{"formula": "Li2ZnSiO4", "sg": "P21/c", "case": "(10-2) surface, ending in Li over O", "xc": "r²SCAN", "outer atoms move out from slab middle (Li) [Å]": -0.49}
{"formula": "IrVO₅", "sg": "C2/c, No. 15", "case": "(110) slab, terminated by half a layer of O over V, O, half a layer of O and O", "xc": "r²SCAN", "surface energy [J/m²]": 0.9}
{"formula": "LuBiO₃", "sg": "C2/c, No. 15", "case": "electron self-trapping", "xc": "r²SCAN", "trapping energy [eV]": 0.43, "level below conduction band [eV]": 2.10, "distortion energy [eV]": 1.67}
{"formula": "zinc-blende GaAs", "sg": "F-43m", "case": "O on As's site next to Sn on Ga's site", "xc": "HSE", "remark": "the host may rearrange around O_As(-1)", "binding energy (positive if they attract) (Fermi level at the conduction band's bottom) [eV]": 1.17}